{"compound": "MnBe2", "space_group": "P6_3/mmc, #194", "system": "(11-20) face", "method": "r²SCAN", "surface energy [J m⁻²]": 2.83}
{"compound": "AgCuHgSnTe4", "space_group": "I-4, #82", "system": "(213) face", "method": "r²SCAN", "surface energy [J m⁻²]": 0.33}
{"compound": "Ni5Ge3", "space_group": "C2/c, #15", "system": "(101) face, no spin", "method": "r²SCAN", "surface energy [J m⁻²]": 1.46}
{"compound": "AgZnInS3", "space_group": "Cm, #8", "system": "(112) face", "method": "r²SCAN", "surface energy [J m⁻²]": 0.47}
{"compound": "Hg8Zn3CoTe12", "space_group": "P1, #1", "system": "(10-1) face", "method": "r2SCAN+rVV10", "remark": "may be polar", "surface energy [J m⁻²]": 0.40}
{"compound": "YPtAl", "space_group": "Pnma, #62", "system": "(112) face", "method": "r²SCAN", "surface energy [J m⁻²]": 1.47}
{"compound": "In15AlSb16", "space_group": "Cm", "system": "(010) surface", "method": "r2SCAN+rVV10", "surface energy [J m⁻²]": 0.50}
{"compound": "Pd4Al3Si", "space_group": "R3, #146", "system": "(2-1-13) face", "method": "r²SCAN", "surface energy [J m⁻²]": 1.55}
{"compound": "Dy4Ni3Ge", "space_group": "Pmm2, #25", "system": "(001) face, no spin", "method": "r2SCAN+rVV10", "surface energy [J m⁻²]": 1.07}
{"compound": "Cd2GaBi5", "space_group": "Cm", "system": "(10-1) surface", "method": "PBEsol", "remark": "perhaps lowered by a distortion", "surface energy [J m⁻²]": 0.37}
{"compound": "ordered Mg0.5Zn0.5O", "space_group": "P3m1, #156", "system": "(11-20) face", "method": "r²SCAN", "surface energy [J m⁻²]": 1.35}
{"compound": "La2Ni2Zn", "space_group": "Immm", "system": "(010) surface, no spin", "method": "r²SCAN", "surface energy [J m⁻²]": 0.92}
{"compound": "Cu2InO4", "space_group": "I4_1/a, #88", "system": "(110) face", "method": "r²SCAN", "surface energy [J m⁻²]": 1.53}
{"compound": "CdAlBiTe", "space_group": "R3m, #160", "system": "(01-18) face", "method": "r2SCAN+rVV10", "surface energy [J m⁻²]": 0.48}
{"compound": "SrRh3Zn2", "space_group": "P6/mmm, #191", "system": "(10-10) face", "method": "r2SCAN+rVV10", "surface energy [J m⁻²]": 1.71}
{"compound": "La3SiBr3", "space_group": "I4_132, #214", "system": "(100) face", "method": "r²SCAN", "surface energy [J m⁻²]": 0.48}